Simulation summary

formula & symmetry & system & theory & hole mass (harmonic mean over directions) [m_e] \\
\hline
C8H6Se2 & P21/c & at 2 GPa & DFT-LDA & 1.567 \\